First-principles data

Pd$_{3}$B(001) [Pnma] on top of tantalum monoboride (111) [Cmcm] / r2SCAN+rVV10 / work of separation 4.18 J/m² / shortest distance across 1.86 Å / contact potential 0.621 eV
Fd-3m Lu2Sn2O7(110) on Fd-3m Ge(110) / r2SCAN+rVV10 / work of separation 1.20 J/m² / shortest distance across 1.83 Å / interface dipole -0.761 eV
P63/mmc WS2(0001) on P-43m Cu3TaS4(110) / r2SCAN+rVV10 / work of separation 0.392 J/m² / shortest distance across 2.21 Å / interface dipole -0.479 eV
I4/mmm KrF2(101) on P212121 BaSiO3(001) / r2SCAN+rVV10 / work of separation 0.306 J/m² / shortest distance across 2.40 Å / interface dipole 1.91 eV
lead sulfide (100) [Fm$\bar{3}$m] on top of strontium sulfide (100) [Fm$\bar{3}$m] / r2SCAN+rVV10 / work of separation 0.930 J/m² / shortest distance across 2.97 Å / interface dipole 1.11 eV
molybdenum disilicide (110) [I4/mmm] on top of yttrium fluorosulfide (0001) [P6$_{3}$/mmc] / r2SCAN+rVV10 (remark: this method failed a lab check: work of separation) / work of separation 0.651 J/m²
tin(100) [I4$_{1}$/amd] on top of hafnium(10$\bar{1}$1) [P6$_{3}$/mmc] / r2SCAN+rVV10 / work of separation 3.09 J/m² / shortest distance across 2.98 Å / contact potential 0.146 eV
sodium(100) [Im$\bar{3}$m] on top of SrCaSi(001) [Pnma], fit 3 / r2SCAN+rVV10 (remark: this method failed a lab check: work of separation) / work of separation 0.625 J/m²
zirconium monotelluride (10$\bar{1}$1) [P$\bar{6}$m2] on top of titanium(0001) [P6$_{3}$/mmc], fit 2 / r2SCAN+rVV10 / work of separation 3.36 J/m² / shortest distance across 2.67 Å / contact potential -1.55 eV
Sn(100) on SiO2(0001) (quartz structure) / r2SCAN+rVV10 (remark: this method failed a lab check: a work of adhesion's change between two substrates) / work of separation 0.260 J/m² / work of adhesion (at most twice the metal's surface energy) 0.262 J/m² / contact angle 124 degrees; vs expt.: Sn on SiO2: work of adhesion 0.198 J/m² (1423 K, liquid metal, in high vacuum, sessile drop)
Co$_{2}$MnGa(100) [Fm$\bar{3}$m] on top of calcium selenide (100) [Fm$\bar{3}$m] / r2SCAN+rVV10 (remark: this method failed a lab check: work of separation) / work of separation 1.40 J/m²
platinum dioxide (010) [Pnnm] on top of zinc orthostannate (100) [Imma] [spinel (110)] / r2SCAN+rVV10 / work of separation 1.98 J/m² / shortest distance across 1.98 Å / interface dipole 1.03 eV